{"compound": "SnGeSi2O8", "space_group": "Cmmm", "system": "neutral O vacancy (next to 1 O, 2 Si and 1 Sn), 24-atom cell, from the pure elements", "method": "SevenNet-0+D3(BJ) (machine-learned potential)", "E_form [eV]": 3.87}
{"compound": "MgInAlO4", "space_group": "R3m", "system": "neutral Mg-on-Al antisite, 28-atom cell", "method": "DFT (PBEsol)", "theoretical maximum bandgap in the neighbourhood of the Fermi energy [eV]": 2.578, "theoretical gap between the highest occupied and lowest unoccupied levels [eV]": 0.000}
{"compound": "TaTiSi4(110) surface", "space_group": "C2/m", "system": "6.8 Å slab", "method": "DFT (PBEsol)", "avg. NN distance rNN [Å]": 2.475, "distance between the top and bottom atomic planes of the slab [Å]": 5.720, "shortest interatomic distance [Å]": 2.389}
{"compound": "TiMnAsSb", "space_group": "P3m1", "method": "MACE-MPA-0 (machine-learned potential)", "mean atomic volume [Å^3/atom]": 18.9}
{"compound": "B2 FeCo(110) surface", "space_group": "Pm-3m", "system": "11.9 Å slab", "method": "DFT (PBEsol)", "magnetization M [μ_B/atom]": 2.24}
{"compound": "In2CS", "space_group": "R3m", "system": "neutral C vacancy, 28-atom cell, from the pure elements", "method": "SevenNet-0+D3(BJ) (machine-learned potential)", "E_form [eV]": -1.93}
{"compound": "Al2O3", "space_group": "R-3", "system": "Zn substituting for Al (site 1 of 3), 1 in 16", "method": "DFT (PBE)", "total magnetic moment per cell [Bohr magnetons]": 1, "highest spin magnetic moment among all atomic sites [Bohr magnetons]": 0.123}
{"compound": "ordered AlAs0.5Sb0.5", "space_group": "Cm", "system": "neutral point defect v_As (site 2 of 2), calculated in a cell of 32 atoms", "method": "DFT (PBE)", "mean radial displacement of the defect's first coordination shell (positive outward) [Å]": -0.221, "maximum change in position of a host atom [Å]": 0.828}